Calculated properties

At the DLPNO-CCSD(T)/CBS//B3LYP-D4 plus ωB97M-V/SMD solvation level, the aqueous oxidation of the Si-Si bond of Si(OH)3-SiH2OH (a cluster model of silicon) by HO2⁻ (3 further explicit waters, etchant at 1 mol/L, multistep oxidation) (remark: this method missed its lab check) shows a Gibbs energy of the reactant complex relative to the separated reactants (25 °C) of -13.5 kJ/mol, a Gibbs energy of the first intermediate relative to the separated reactants (with the bond whole, 25 °C) of -3.2 kJ/mol, a Gibbs energy of the second transition state relative to the separated reactants (Si-O forms and Si-O breaks, 25 °C) of 14.3 kJ/mol, a Gibbs energy of the second intermediate relative to the separated reactants (adduct, 25 °C) of -4.5 kJ/mol, a Gibbs energy of the third transition state relative to the separated reactants (Si-O forms, Si-Si breaks, O-O breaks and H transfer, 25 °C) of 6.6 kJ/mol and a Gibbs energy of the product complex relative to the separated reactants (25 °C) of -609.1 kJ/mol.

According to DLPNO-CCSD(T)/CBS//B3LYP-D4 plus ωB97M-V/SMD solvation, the reaction HF + Ga(OH)2(OGaF2(H2O))(H2O) → GaF3(H2O) + Ga(OH)3(H2O) in water (purely implicit solvation in pure water, undissociated molecules at 1 M) (remark: checked against only a few measurements; the continuum hydrates HF too weakly) has a Gibbs energy of reaction at 25 °C of 3.8 kJ/mol.